Computed values

Calculations on Br2 F1 H1 Rb4 (P2/m, #10) with r²SCAN yield an average distance from Rb to its 6 nearest neighbors of 3.195 Å.
With PET-OMat-S (machine-learned potential), we obtain for Y2Sc3In2N7 (R3m) a formation energy from the elements of -1.24 eV atom⁻¹.
Calculations on Ge1 Mg4 Se5 (I4/m, #87) with HSE06 (remark: doubtful: the cell's symmetry or starting geometry may have kept it from a lower structure) yield a calculated min. direct gap of 1.734 eV.
Calculations on lithium hexafluorohafnate (P-31m, #162) with LAK yield a formation energy from the elements of -3.85 eV atom⁻¹.
Calculations on ordered Mg0.75Zn0.25Se (R-3m, #166) (external pressure of 2.5 GPa) with HSE06 yield a calculated min. direct gap of 2.258 eV.
Calculations on Cl1 Sc1 Se1 (F-43m, #216) with PBEsol+SOC (remark: doubtful) yield a hole effective mass (harmonic mean over directions) of 0.499 mₑ.
With PBEsol, we obtain for Mg1 S1 Se4 Zn4 (I-4m2, #119) (uniaxial [001] strain of -2%) a ΔE vs. the undeformed cell of 1.269 meV/atom and an applied uniaxial stress (σ > 0 for tension) of -0.884 GPa.
Calculations on SrNb2Ir2 (I4/mmm) with HSE06 yield a lowest optical-branch frequency at the BZ center (negative for an imaginary mode) of 121.0 1/cm.
With PBEsol+D3(BJ), we obtain for RbCdP (P63/mmc) a Debye characteristic temperature from elastic data of 250.9 K.
With AM05, we obtain for Ta1 Ti1 W2 (Imm2, #44) a volume of 16.1 Å³ per atom.
Calculations on Br5 Li3 Tl2 (C2/m, #12) with PET-MAD-S 1.6 (machine-learned potential) yield a bulk modulus of 19 GPa.
Calculations on Sn5SSe3Te (R3m) (+1.5% uniaxial strain along [0001]) with HSE06 yield a volume of 28.3 Å³ per atom.
With SCAN+rVV10, we obtain for Ba2 O6 Sr1 Zn3 (C2, #5) a volume of 16.0 Å³ per atom.
Calculations on Mg2Zn3SSe4 (Cm) with MACE-MPA-0 (machine-learned potential) yield a shear modulus (VRH average) of 22.22 GPa, a Young's modulus (Voigt–Reuss–Hill average) of 58.53 GPa, a ν_VRH of 0.317, a polycrystalline longitudinal sound velocity of 4.525 km s⁻¹, a polycrystalline transverse sound velocity of 2.344 km s⁻¹ and a Debye characteristic temperature from elastic data of 269.6 K.
Calculations on Al5 N1 P4 (Imm2, #44) with LDA yield a hole effective mass (harmonic mean over directions) of 0.428 mₑ.
With BEEF-vdW, we obtain for Pd1 Pt1 Ta2 (Cmmm, #65) (+1% equibiaxial strain in (001)) a lowest optical-branch frequency at the BZ center (negative for an imaginary mode) of 56.61 1/cm.